When V3Se2S2 [Cm] is calculated with LDA (remark: doubtful: it includes the strain energy of another functional's geometry), the mixing energy relative to V₃Se₄ and V₃S₄ in the C2/m structure is 8.804 meV per atom.